r²SCAN run on CaCrAl11 (space group No. 12) finished: 46 component of the elastic stiffness tensor in Voigt notation = -6.5 GPa
r²SCAN run on ordered GeSe0.2S0.8 (space group No. 12) finished: 46 component of the elastic stiffness tensor in Voigt notation = -22.4 GPa
r2SCAN+rVV10 run on C6H16O4SSn (space group No. 2) finished: 24 component of the elastic stiffness tensor in Voigt notation = 0.5 GPa, 25 component of the elastic stiffness tensor in Voigt notation = 0.2 GPa, 26 component of the elastic stiffness tensor in Voigt notation = 0.7 GPa, 34 component of the elastic stiffness tensor in Voigt notation = -2.4 GPa, 35 component of the elastic stiffness tensor in Voigt notation = 0.2 GPa, 36 component of the elastic stiffness tensor in Voigt notation = -0.1 GPa
r²SCAN run on Ti4AlGe6Si (space group I-4m2) finished: 11 component of the elastic stiffness tensor in Voigt notation = 253 GPa, 12 component of the elastic stiffness tensor in Voigt notation = 94.5 GPa, 13 component of the elastic stiffness tensor in Voigt notation = 54.6 GPa, 33 component of the elastic stiffness tensor in Voigt notation = 197 GPa, 44 component of the elastic stiffness tensor in Voigt notation = 88.4 GPa, 66 component of the elastic stiffness tensor in Voigt notation = 121 GPa
r²SCAN run on Cu7Zn2 (space group No. 189) finished: 11 component of the elastic stiffness tensor in Voigt notation = 238 GPa, 12 component of the elastic stiffness tensor in Voigt notation = 124 GPa, 13 component of the elastic stiffness tensor in Voigt notation = 88.7 GPa, 33 component of the elastic stiffness tensor in Voigt notation = 249 GPa, 44 component of the elastic stiffness tensor in Voigt notation = 23.1 GPa
r²SCAN run on SrYRh2In4 (space group Amm2) finished: 11 component of the elastic stiffness tensor in Voigt notation = 102 GPa, 12 component of the elastic stiffness tensor in Voigt notation = 84.7 GPa, 13 component of the elastic stiffness tensor in Voigt notation = 55.8 GPa, 22 component of the elastic stiffness tensor in Voigt notation = 116 GPa, 23 component of the elastic stiffness tensor in Voigt notation = 54.2 GPa, 33 component of the elastic stiffness tensor in Voigt notation = 104 GPa
r2SCAN+U run on Ca2Mn3O8 (space group No. 12) finished: 44 component of the elastic stiffness tensor in Voigt notation = 86.1 GPa, 55 component of the elastic stiffness tensor in Voigt notation = 76.3 GPa, 66 component of the elastic stiffness tensor in Voigt notation = 34.1 GPa, 15 component of the elastic stiffness tensor in Voigt notation = 0.7 GPa, 25 component of the elastic stiffness tensor in Voigt notation = 1.4 GPa, 35 component of the elastic stiffness tensor in Voigt notation = -16.3 GPa
r²SCAN run on V4CrGa (space group No. 12) finished: 11 component of the elastic stiffness tensor in Voigt notation = 191 GPa, 12 component of the elastic stiffness tensor in Voigt notation = 82.6 GPa, 13 component of the elastic stiffness tensor in Voigt notation = 72.9 GPa, 22 component of the elastic stiffness tensor in Voigt notation = 249 GPa, 23 component of the elastic stiffness tensor in Voigt notation = 56.2 GPa, 33 component of the elastic stiffness tensor in Voigt notation = 249 GPa
r²SCAN run on TiMn2P12 (space group No. 15) finished: 11 component of the elastic stiffness tensor in Voigt notation = 241 GPa, 12 component of the elastic stiffness tensor in Voigt notation = 59.3 GPa, 13 component of the elastic stiffness tensor in Voigt notation = 69.2 GPa, 22 component of the elastic stiffness tensor in Voigt notation = 302 GPa, 23 component of the elastic stiffness tensor in Voigt notation = 38.0 GPa, 33 component of the elastic stiffness tensor in Voigt notation = 271 GPa
r²SCAN run on AuSn5P4 (space group No. 139) finished: 11 component of the elastic stiffness tensor in Voigt notation = 133 GPa, 12 component of the elastic stiffness tensor in Voigt notation = 72.0 GPa, 13 component of the elastic stiffness tensor in Voigt notation = 34.7 GPa, 33 component of the elastic stiffness tensor in Voigt notation = 160 GPa, 44 component of the elastic stiffness tensor in Voigt notation = 23.5 GPa, 66 component of the elastic stiffness tensor in Voigt notation = 64.6 GPa
r2SCAN+U run on BaSrMnO4 (space group No. 107) finished: 11 component of the elastic stiffness tensor in Voigt notation = 231 GPa, 12 component of the elastic stiffness tensor in Voigt notation = 81.7 GPa, 13 component of the elastic stiffness tensor in Voigt notation = 65.9 GPa, 33 component of the elastic stiffness tensor in Voigt notation = 182 GPa, 44 component of the elastic stiffness tensor in Voigt notation = 51.5 GPa, 66 component of the elastic stiffness tensor in Voigt notation = 99.6 GPa
r²SCAN run on La2Pt4InSn (space group No. 164) finished: 11 component of the elastic stiffness tensor in Voigt notation = 175 GPa, 12 component of the elastic stiffness tensor in Voigt notation = 112 GPa, 13 component of the elastic stiffness tensor in Voigt notation = 75.8 GPa, 33 component of the elastic stiffness tensor in Voigt notation = 126 GPa, 44 component of the elastic stiffness tensor in Voigt notation = 39.5 GPa, 14 component of the elastic stiffness tensor in Voigt notation = 1.2 GPa